crystal; symmetry; functional; (1/ρ)(dρ/dT) at 300 K [% per K]; specific electrical resistance at 77 K [μΩ·cm]; electrical resistivity ρ at 300 K of a 8 nm wire oriented along the most favourable of the three axes [μΩ·cm]; current-weighted MFP at 300 K [nm]; Drude relaxation time at 300 K [fs]; electronic thermal conductivity from the Wiedemann–Franz law at 300 K [W/mK]
SrPtSi₃; I4mm; DFT-r2SCAN; 0.39; 2.7; 37; 7.7; 9.2; 32